{"formula": "amorphous In-Ga-O with In:Ga = 1:1", "case": "O atom (bonded to 3 Ga at 1.83 to 1.94 Å), defect-free, quenched sample 2", "xc": "r2SCAN with semicore states", "remark": "such values missed their lab check; a learned potential made the glass", "¹⁷O quadrupolar coupling constant C_Q [MHz]": 5.46}
{"formula": "baddeleyite-type hafnium(IV) oxide", "case": "C_{O} defect, threefold O site, charge +4, C relaxed off the site, like an interstitial beside a vacancy, no free-carrier scattering, 1e20 defects/cm³, axes a < b < c", "xc": "r2SCAN + T-matrix and Boltzmann transport", "remark": "this method missed its lab check on dopants that give free carriers; the defect's scattering is probably a little low; the host's anharmonic force constants fit less well than usual", "κL along a at 300 K [W m⁻¹ K⁻¹]": 9.13, "κph (∥ b, T = 300 K) [W m⁻¹ K⁻¹]": 9.88, "lattice thermal conductivity perpendicular to the ab plane at 300 K [W m⁻¹ K⁻¹]": 8.04}
{"formula": "amorphous InGaZnO₄ cooled from the melt at 270 K/ps", "case": "O atom (neighbours Ga at 1.89 Å (which has 4 O), Zn at 1.92 Å (4 O), Zn at 2.12 Å (4 O), In at 2.29 Å (4 O); 3.18 Å from the defect) at an O vacancy (charge +1; the missing O was bonded to 2 In and 1 Zn; nearest metals Zn at 1.9 Å, In at 2.2 Å, In at 2.5 Å, Zn at 2.8 Å and Zn at 3.1 Å)", "xc": "HSE06 on r2SCAN geometries", "remark": "not checked against measurements; a learned potential made the glass; this form is never the stable one in HSE06", "¹⁷O isotropic hyperfine coupling constant [MHz]": -89.0, "¹⁷O hyperfine principal value (smallest in magnitude) [MHz]": -76.0, "¹⁷O hyperfine coupling Ayy (intermediate-magnitude principal value) [MHz]": -76.0, "¹⁷O hyperfine tensor eigenvalue of greatest magnitude [MHz]": -114}
{"formula": "gas-phase ion-pair dissociation e⁻ + InHI → InH⁺ + I⁻ + e⁻", "xc": "CCSD(T)//ωB97X-D3(BJ)", "remark": "not checked against measurements", "thermochemical reaction threshold ΔE(0 K) [eV]": 6.60}
{"formula": "indium monoarsenide (InAs)", "case": "H_{As} defect, charge +2, H relaxed off the site, like an interstitial beside a vacancy, no free-carrier scattering, 1e20 defects/cm³", "xc": "PBEsol (partly with r2SCAN force constants) + T-matrix and Boltzmann transport", "remark": "the same calculation in r2SCAN missed its lab check on dopants that give free carriers; the defect's scattering is probably a little low; the host's gap nearly or wholly closes in this functional", "phonon heat conductivity at a temperature of 200 K [W m⁻¹ K⁻¹]": 9.81, "phonon heat conductivity at a temperature of 400 K [W m⁻¹ K⁻¹]": 5.92, "phonon heat conductivity at a temperature of 600 K [W m⁻¹ K⁻¹]": 4.27}
{"formula": "polar Pca2₁ phase of ZrO₂ with 6.25 cat.% La and 6.25 cat.% Ta", "case": "stress-free, one quasi-random Zr28La2Ta2O64 cell, uniform polarization reversal through the tetragonal structure", "xc": "DFT-LDA", "remark": "the same calculation in r2SCAN+rVV10 missed its lab check; probably an upper bound; real films switch at far lower fields", "Ec,int from the path's maximum slope, forward direction [MV/cm]": 8.0, "intrinsic switching field from the maximum slope of the energy path, backward [MV/cm]": 9.0}
{"formula": "atomic Cl adsorbed on bare tetragonal SrTiO3(001), SrO-ended", "case": "coverage 0.83 per nm²", "xc": "r2SCAN+rVV10", "remark": "the real surface's reconstruction is left out", "distortion energy of the surface on adsorption [eV]": 0.88, "interaction energy of adsorbate and substrate frozen in their adsorbed geometries [eV]": -3.28, "ΔEc,nl on adsorption (nonlocal dispersion term) [eV]": -0.09, "change in zero-point vibrational energy on adsorption [eV]": 0.02, "top harmonic vibrational wavenumber of the adsorbate [1/cm]": 190}
{"formula": "gaseous NtBu", "case": "name: tert-butylnitrene", "xc": "ωB97X-D3(BJ)", "d(C-H) [Å]": 1.101, "C–C bond length [Å]": 1.541, "d(C-N) [Å]": 1.432}
{"formula": "Si(001)-2×1 with all other surface sites capped by H", "case": "band of the umbrella of SiH3 bonded to Ge (mixed with the umbrella of SiH3 bonded to Si; one mode per cell) at the reacting site after the step Si2H6(g) → SiH3* + SiH3* (at neighbouring atoms of two dimers in one row (bare Si and bare Ge)), 2.4 nm² cell", "xc": "r2SCAN+rVV10", "remark": "not checked against measurements; this method's intensities are noisy on Si and Ge, and weak ones by twofold or more; the product may have lower forms", "absolute IR intensity A per cell (E-field perpendicular to the surface) [km/mol]": 17}
{"formula": "clean (110) surface of tungsten", "case": "bis(ethylcyclopentadienyl)ruthenium adsorbed on a full inhibitor layer of aniline (bound by aniline → C6H6N* + ½ H2; 2.0 per nm²), 1.48 nm² cell, gas at 10 Pa", "xc": "transition-state theory on optB88-vdW//r2SCAN+rVV10", "remark": "not checked against measurements; with estimated vibrations", "common logarithm of the fraction of sites occupied by the intact molecule at equilibrium at 250 °C, disregarding reactions": -3.6}
{"formula": "pristine aluminum (111) substrate", "case": "O atom (bonded to H and C, and to Al of the surface; donating an H bond to O) of intact adsorbed acetylacetone (enol), coverage 0.91 per nm²", "xc": "PBEsol ΔSCF on r2SCAN+rVV10 geometries", "remark": "its lab check passed, but had no case like this", "O 1s core-electron binding energy (CEBE) from EF on a scale anchored to one measured line [eV]": 533.05}
{"formula": "gaseous C3H8⁺", "case": "doublet, cation of: propane", "xc": "ωB97X-D3(BJ)", "C-H bond length (min.) [Å]": 1.086, "largest bond distance r(C–H) [Å]": 1.118, "shortest distance between two bonded carbon atoms [Å]": 1.577, "longest C–C bond distance [Å]": 1.592}